{"formula": "monoclinic HfO2", "sg": "P21/c", "case": "As on Hf's site, charge -1, no free-carrier scattering, 1e20 defects/cm³, averaged over directions", "xc": "r2SCAN + T-matrix and Boltzmann transport", "remark": "this method missed its lab check on dopants that give free carriers; the host's anharmonic force constants fit less well than usual", "lattice thermal conductivity at 300 K with defect scattering from the mass difference only [W/m-K]": 12.5}
{"formula": "oxygen vacancy near the interface of (0001)-oriented GaN with Al2O3", "case": "1.1 Å into the amorphous Al2O3 from interface 2, the N face, (000-1), of GaN against Al2O3, at a site bonded to 3 Al", "xc": "HISS", "remark": "one site in one model; the defect moves or rebonds away from this site; not converged with the cell's size; the same calculation in HSE06 missed its lab check", "effective correlation energy U (negative for negative-U behavior), charge state -1 [eV]": 0.36}
{"formula": "[SiF3(OH)(H2O)2] dissolved in water", "case": "octahedral, singlet", "xc": "ωB97M-V/SMD//B3LYP-D4 with 12 explicit outer waters", "net intrinsic atomic orbital charge of the outer-sphere water molecules [e]": 0.30}
{"formula": "gallium(III) arsenide (GaAs)", "sg": "No. 216", "case": "As-site C at the 30° Ga-core Shockley partial, Burgers vector 1/6⟨112⟩, line along ⟨110⟩, glide plane (111), core structure: glide set, with its core atoms paired along the line, one defect per 16.0 Å of line", "xc": "r²SCAN", "nearest-neighbour distance of C in the bulk, charge state -1 [Å]": 2.04, "Löwdin partial charge of C in the bulk for the -1 charge state [e]": -0.75}
{"formula": "gas-phase reaction of RhCl(PF3) with H2 giving the oxidative-addition product RhH2Cl(PF3)", "xc": "ωB97X-D3(BJ)", "H–H distance of the broken bond in the product [Å]": 2.02, "Mayer bond order of the broken H–H bond in the product": 0.00, "length of the new rhodium–hydrogen bond in the reaction product [Å]": 1.50, "Mayer bond order of the new Rh-H bond in the product": 0.94, "Hirshfeld charge of the rhodium atom in the product [e]": 0.27}
{"formula": "elemental silver (Ag)", "sg": "No. 225", "case": "F_{i} migration, path: the lowest for long-range travel", "xc": "r²SCAN", "remark": "the same calculation in PBEsol missed its lab check", "ΔP_min, lowest principal value of the transition-state elastic dipole tensor less the orientational average of the ground-state one (P > 0 for expansion) [eV]": -2.7, "second-largest eigenvalue of the migration dipole tensor P_sad − ⟨Pgs⟩, ground state averaged over its orientations, positive sign for dilation [eV]": 3.3, "largest principal value of the saddle-point elastic dipole tensor relative to the orientationally averaged ground-state dipole tensor (positive for lattice expansion) [eV]": 3.3}
{"formula": "amorphous In-Ga-Zn oxide (In:Ga:Zn = 2:1:3)", "case": "O atom (bonded to 1 In, 1 Ga and 2 Zn; 3.46 Å from the defect) at interstitial H (charge +1; as a hydroxyl; nearest metals Zn at 2.5 Å, Zn at 2.5 Å, In at 2.7 Å, Zn at 2.7 Å and In at 3.0 Å)", "xc": "LAK on r2SCAN geometries", "remark": "such values missed their lab check; a learned potential made the glass", "¹⁷O NMR quadrupolar coupling parameter C_Q [MHz]": -2.52}
{"formula": "aqueous cleavage of the Si-N bond of Si(NH2)3-NHSiH3 (a cluster model of silicon nitride) by HO2⁻ (keeping its O-O bond)", "case": "3 further explicit waters, etchant at 1 mol/L, associative path", "xc": "LC-ωPBE-D3(BJ)/SMD//B3LYP-D4", "remark": "this method missed its lab check", "ΔG of the reactant complex vs. separated reactants (25 °C) [kJ mol⁻¹]": 10.7, "activation free energy from the separated reactants to the first transition state (Si–O bond formation) at 25 °C [kJ mol⁻¹]": 43.6, "free-energy difference at 25 °C (first intermediate, an adduct, minus separated reactants) [kJ mol⁻¹]": 28.7, "free energy of the hydrogen-transfer transition state TS2 with respect to the isolated reactants at 25 °C [kJ mol⁻¹]": 60.4, "G_rel of intermediate 2 (adduct, 25 °C, reference: reactants at infinite separation) [kJ mol⁻¹]": 60.6, "ΔG(separated reactants → product complex) at 25 °C [kJ mol⁻¹]": 0.4}
{"formula": "F⁺ fragment ion production via e⁻ + RuHF3 → RuHF2 + F⁺ + 2e⁻ in the gas phase", "xc": "r2SCAN-D4//ωB97X-D3(BJ)", "remark": "not checked against measurements; a ground state's spin is unsure", "thermochemical onset at 0 K [eV]": 20.82}
{"formula": "methylated amorphous SiO2 with 2.8 × 10¹⁴ Si-CH3/cm² and 1.4 × 10¹⁴ OH/cm² (SiOCH model)", "case": "reaction Ru(tmm)(CO)3 → Ru(tmm)(CO)2* + CO (Ru(tmm)(CO)3 = tricarbonyl(trimethylenemethane)ruthenium) at a full inhibitor layer of tris(dimethylamino)(methyl)silane (bound by SiMe(NMe2)3 + H* → SiC5H15N2* + C2H7N; 0.7 per nm²), 1.45 nm² cell", "xc": "ωB97M-V//r2SCAN+rVV10", "remark": "not checked against measurements; one patch of a glass that a learned potential made; the slab may have a lower form", "transition-state level, with the zero of energy at the separated reactants [eV]": 1.15, "ETS − EIS, with the adsorbed state as initial state (IS) [eV]": 1.74, "change in transition-state energy due to the inhibitor (inhibited − uninhibited, most favorable site on each) [eV]": 0.03, "reaction energy before product desorption, relative to the separated reactants [eV]": 0.84, "overall reaction energy, separated reactants to separated products [eV]": 1.09}
{"formula": "diamond cubic silicon", "case": "iron–zinc defect pair (Fe_{i}–Zn_{Si}), charge -1, spin 3/2, about C3v symmetry, nucleus: Si with 4 Si at 2.35 to 2.39 Å and 1 Fe at 2.80 Å, 2.8 Å from the atom with the most spin, mean of 3 alike", "xc": "PBEsol on HSE06 geometries", "net spin within the atom's Voronoi cell [electrons]": -0.007}
{"formula": "clean Cu(111)", "case": "reaction Hf(NMe2)4 → C8H23HfN4* + H* (by C-H scission; Hf(NMe2)4 = tetrakis(dimethylamido)hafnium) at a full inhibitor layer of ethanethiol (bound by EtSH → C2H5S* + ½ H2; 6.1 per nm²), less one molecule per cell,, 1.48 nm² cell", "xc": "rev-vdW-DF2//r2SCAN+rVV10", "remark": "not checked against measurements; a product has no bond to the surface, and might desorb", "reaction energy before product desorption, relative to the separated reactants [eV]": 0.39}
{"formula": "cobalt monosilicide (CoSi)", "sg": "No. 198", "case": "Co randomly substituted for Si, 12.0 per 100 lattice sites, or 24% of the Si sites, begun with parallel moments", "xc": "GGA-PBEsol", "average magnitude of the atomic magnetic moments [μB]": 0.34, "max. abs. site magnetic moment [μB]": 1.63}
{"formula": "O vacancy with one extra S atom near the interface between (001)-oriented bixbyite In2O3 and an amorphous Al2O3 overlayer", "case": "0.0 Å into the bixbyite In2O3 from interface 1", "xc": "r²SCAN", "remark": "one site in one model; not checked against measurements", "binding energy of S relative to a free S atom (positive if bound), charge state 0 before and after binding [eV]": 5.14, "energy needed to detach the bound S as a free atom when EF lies at the bixbyite In2O3 valence band maximum (VBM) [eV]": 2.19, "BE w.r.t. free S atom (positive = bound, midgap EF in bixbyite In2O3) [eV]": 3.85, "sulfur binding energy referenced to the isolated atom in the n-type limit (Fermi energy at the CBM of bixbyite In2O3, positive if favorable) [eV]": 5.14}
{"formula": "molybdenum (Mo)", "sg": "No. 229", "case": "step along the [01-1] direction, of the type produced by an offcut toward (111), on the (211)-oriented surface, unreconstructed, one layer high, from the vicinal (533) surface with terraces 14.4 Å wide", "xc": "r2SCAN+rVV10 on rescaled PBEsol geometries", "remark": "this method missed its lab check; not converged with the slab's thickness or the k-mesh; depends on the convention for the terraces' area, here their perpendicular projection", "E_step per period along the step [meV]": 357, "step formation energy β per unit length [meV/Å]": 80.1}
{"formula": "the gas-phase dissociative electron attachment e⁻ + RuH2(CO)3 → RuH(CO)3⁻ + H", "xc": "PBE0-D3(BJ)//ωB97X-D3(BJ)", "remark": "not checked against measurements", "thermochemical onset at 0 K [eV]": 0.60}